DFT results

Formula	Symmetry	Method	N(E) within ~0.2 eV of EF [states/eV per atom]
tetragonal TaRu₄Al₃	P4/mmm	DFT-HSE06	0.296